Calculated properties

MFM capacitor at V = 0 (film: Pca21 Hf0.5Zr0.5O2 (001), both electrodes: Mo (110)), 8 cation planes thick, ordered alloy, bcc Mo strained to fit the film, abrupt single-domain model, polarization counted from cubic fluorite, with Pt in place of the metal of the electrode's first plane at its top interface, polarized toward the top interface, planes counted from the interface that the polarization points away from by r2SCAN+rVV10 (remark: not checked against measurements; an electrode reconstructed) -> layer-resolved out-of-plane cation–anion polar shift (cation layer 2) 0.33 Å, layer-resolved out-of-plane cation–anion polar shift (cation layer 3) 0.35 Å, layer-resolved out-of-plane cation–anion polar shift (cation layer 4) 0.35 Å, layer-resolved out-of-plane cation–anion polar shift (cation layer 5) 0.36 Å, layer-resolved out-of-plane cation–anion polar shift (cation layer 6) 0.37 Å, layer-resolved out-of-plane cation–anion polar shift (cation layer 7) 0.38 Å
ferroelectric Pca2_1 ZrO2(001) film sandwiched between Ti-terminated TiN(111) electrodes under short-circuit conditions, 8 cation planes thick, rock-salt TiN strained to fit the film, abrupt single-domain model, polarization counted from cubic fluorite, with 1 O added for each outermost cation at its top interface, polarized toward the top interface, planes counted from the interface that the polarization points away from by r2SCAN+rVV10 (remark: not checked against measurements) -> layer-resolved out-of-plane cation–anion polar shift (cation layer 2) 0.28 Å, layer-resolved out-of-plane cation–anion polar shift (cation layer 3) 0.30 Å, layer-resolved out-of-plane cation–anion polar shift (cation layer 4) 0.30 Å, layer-resolved out-of-plane cation–anion polar shift (cation layer 5) 0.31 Å, layer-resolved out-of-plane cation–anion polar shift (cation layer 6) 0.31 Å, layer-resolved out-of-plane cation–anion polar shift (cation layer 7) 0.30 Å
MFM capacitor at V = 0 (film: Pca21 Hf0.5Zr0.5O2 (111), both electrodes: Ru (0001)), 6 cation planes thick, ordered alloy, hcp Ru strained to fit the film, single domain, polarization counted from cubic fluorite, with Ga in place of all the outermost cations and 1/2 O removed for each outermost cation at its top interface, polarized away from the top interface, planes counted from the interface that the polarization points away from by r2SCAN+rVV10 (remark: not checked against measurements) -> layer-resolved out-of-plane cation–anion polar shift (cation layer 2) 0.15 Å, layer-resolved out-of-plane cation–anion polar shift (cation layer 3) 0.16 Å, layer-resolved out-of-plane cation–anion polar shift (cation layer 4) 0.16 Å, layer-resolved out-of-plane cation–anion polar shift (cation layer 5) 0.16 Å, layer-resolved out-of-plane cation–anion polar shift (cation layer 6) 0.21 Å
MFM capacitor at V = 0 (film: Pca21 Hf0.5Zr0.5O2 (001), both electrodes: W (110)), 8 cation planes thick, ordered alloy, bcc W strained to fit the film, abrupt single-domain model, polarization counted from cubic fluorite, polarized from bottom to top, with one added O atom between cation planes 4 and 5 from the bottom, one per 79 Å², neutral cell, planes counted from the interface that the polarization points away from by r2SCAN+rVV10 (remark: not checked against measurements) -> layer-resolved out-of-plane cation–anion polar shift (cation layer 2) 0.30 Å, layer-resolved out-of-plane cation–anion polar shift (cation layer 3) 0.31 Å, layer-resolved out-of-plane cation–anion polar shift (cation layer 4) 0.28 Å, layer-resolved out-of-plane cation–anion polar shift (cation layer 5) 0.30 Å, layer-resolved out-of-plane cation–anion polar shift (cation layer 6) 0.31 Å, layer-resolved out-of-plane cation–anion polar shift (cation layer 7) 0.32 Å